DFT results

According to r2SCAN meta-GGA, the (110) surface of TiTa4Mo5 (P4/mmm) (4.5 Å film) (remark: doubtful) has a density of states N(E) averaged over approximately E_F ± 0.2 eV of 1.381 states/eV per atom.
According to HSE06 hybrid DFT, the (101̄1) surface plane of RhPt₂Sn₄ (R3̄m) (3.6 Å slab) (remark: doubtful: the k-mesh, or the interpolation on it, may be too coarse) has a density of states N(E) averaged over approximately E_F ± 0.2 eV of 0.354 states/eV per atom.
At the DFT (PBEsol) level, the (101̄0) surface plane of Zr₃RhGa₅ (P6̄2m) (22.9 Å slab) shows a density of states N(E) averaged over approximately E_F ± 0.2 eV of 0.365 states/eV per atom.
At the r2SCAN meta-GGA level, the (100) surface plane of Ta₄Rh₅ (I4/mmm) (12.6 Å slab) shows a density of states N(E) averaged over approximately E_F ± 0.2 eV of 0.766 states/eV per atom.
At the MS1 level, the (110) surface plane of MoCu (P4/mmm) (3.6 Å slab) shows a density of states N(E) averaged over approximately E_F ± 0.2 eV of 0.626 states/eV per atom.
At the r2SCAN meta-GGA level, the (100) surface plane of GdCu₂Ge₂ (I4/mmm) (6.0 Å slab) shows a density of states N(E) averaged over approximately E_F ± 0.2 eV of 0.479 states/eV per atom, a near-E_F spin polarization of 27.84 % and a maximum atom-resolved spin moment of 6.957 μB.
At the DFT (PBEsol) level, the (10-10) surface of Ba6Pt2Au (P-31m) (13.7 Å film) shows a density of states N(E) averaged over approximately E_F ± 0.2 eV of 0.733 states/eV per atom.
At the r2SCAN meta-GGA level, the (110) surface of Mg8Pt2Ni (C2/m) (12.8 Å film) shows a density of states N(E) averaged over approximately E_F ± 0.2 eV of 0.365 states/eV per atom.
According to DFT (PBEsol), the (100) surface plane of SrInP (Pnma) (7.4 Å slab) has a density of states N(E) averaged over approximately E_F ± 0.2 eV of 0.399 states/eV per atom.
At the r2SCAN meta-GGA level, a (110) film of Zr5In3 (about 8 Å thick ({101} on the underlying tetragonal axes), with Al for the outermost In) shows a density of states N(E) averaged over approximately E_F ± 0.2 eV of 1.246 states/eV per atom.
According to DFT-LDA, a slab cut parallel to the (100) plane of Zr₃Ga₃Al (around 10 Å in thickness, indices relative to the ordered structure's axes) has a density of states N(E) averaged over approximately E_F ± 0.2 eV of 0.474 states/eV per atom.
According to HSE06 hybrid DFT, the (110) surface plane of LaNi₃Zn₂ (Cmcm) (12.2 Å slab) has a density of states N(E) averaged over approximately E_F ± 0.2 eV of 0.416 states/eV per atom.